[r²SCAN] ordered Mg0.5Zn0.5Cl2 (space group P2/m, monoclinic): shear modulus = 10 GPa, Young's modulus = 24 GPa
[r²SCAN] Si12C13P (space group I-4, tetragonal): shear modulus = 188 GPa, Young's modulus = 443 GPa
[r²SCAN] HfPdGe (space group F-43m, cubic): shear modulus = 60 GPa, Young's modulus = 159 GPa
[r²SCAN] Tc6IrSi (space group P-6m2, hexagonal): shear modulus = 104 GPa, Young's modulus = 281 GPa
[r²SCAN] A15 Ti3Sb: shear modulus = 64 GPa, Young's modulus = 164 GPa
[r²SCAN] ordered Hg0.2Cd0.8O (space group I4/m, tetragonal): shear modulus = 43 GPa, Young's modulus = 118 GPa
[r2SCAN+U] MgNiO2 (space group P42/mmc, tetragonal): shear modulus = 123 GPa, Young's modulus = 303 GPa
[r²SCAN] CdTe3 (space group Im-3m, cubic): shear modulus = 21 GPa, Young's modulus = 56 GPa
[r2SCAN+rVV10] Li2Sn2S3 (space group R-3m, rhombohedral): shear modulus = 30 GPa, Young's modulus = 76 GPa
[PBEsol] NaCaGa4P4 (space group P-3m1, trigonal): shear modulus = 36 GPa, Young's modulus = 90 GPa
[r²SCAN] TiRe4N3 (space group P63/mmc, hexagonal): shear modulus = 212 GPa, Young's modulus = 538 GPa
[r2SCAN+rVV10] Ba3Ag2Si2Te8 (space group I-42d, tetragonal): shear modulus = 14 GPa, Young's modulus = 36 GPa
[r²SCAN] SrHfGeO5 (space group C2/c, monoclinic): shear modulus = 49 GPa, Young's modulus = 129 GPa
[r²SCAN] SrGeO3 (space group P-1, triclinic): shear modulus = 27 GPa, Young's modulus = 71 GPa
[r²SCAN] LiNdO2 (space group P21/c): shear modulus = 64 GPa, Young's modulus = 162 GPa
[r²SCAN] CaTa2O6 (space group P42/mnm, tetragonal): shear modulus = 82 GPa, Young's modulus = 215 GPa
[r²SCAN] CaMg2(PO4)2 (space group P-3, trigonal): shear modulus = 33 GPa, Young's modulus = 87 GPa
[r2SCAN+U] Rb4Cu6O5 (space group P-62c, hexagonal): shear modulus = 10 GPa, Young's modulus = 27 GPa
[r²SCAN] Y5Pd2Bi (space group I4/mcm, tetragonal): shear modulus = 21 GPa, Young's modulus = 58 GPa
[r²SCAN] perovskite KTaO3: shear modulus = 136 GPa, Young's modulus = 336 GPa; vs experiment: shear modulus = 124 GPa, Young's modulus = 316 GPa
[r²SCAN] Os2IrAl4 (space group I4/mmm, tetragonal): shear modulus = 137 GPa, Young's modulus = 342 GPa
[r2SCAN+rVV10] vacancy-ordered double perovskite Rb2TiCl6 (space group Fm-3m, cubic): shear modulus = 10 GPa, Young's modulus = 26 GPa
[r²SCAN] Sc2B2N (space group R-3m): shear modulus = 181 GPa, Young's modulus = 418 GPa
[r2SCAN+rVV10] Cs2ZnSnTe4 (space group C2/c): shear modulus = 7 GPa, Young's modulus = 19 GPa
[r²SCAN] SrNb3O8 (space group Amm2, orthorhombic): shear modulus = 69 GPa, Young's modulus = 186 GPa
[r²SCAN] YWC2 (space group Pnma, orthorhombic): shear modulus = 122 GPa, Young's modulus = 309 GPa
[r2SCAN+U] Cu2V2O7 (space group Fdd2, orthorhombic): shear modulus = 29 GPa, Young's modulus = 78 GPa
[r2SCAN+rVV10] RbTlIn2Se4 (space group P4/nbm, tetragonal): shear modulus = 17 GPa, Young's modulus = 42 GPa
[r2SCAN+U] CaV2O6 (space group Pbcn, orthorhombic): shear modulus = 54 GPa, Young's modulus = 140 GPa
[r2SCAN+U] Al2CrMoO6 (space group P-3m1, trigonal): shear modulus = 105 GPa, Young's modulus = 273 GPa
[r²SCAN] Cs4Pt3S5 (space group R-3): shear modulus = 7 GPa, Young's modulus = 18 GPa
[r²SCAN] KScSi (space group P4/nmm): shear modulus = 17 GPa, Young's modulus = 42 GPa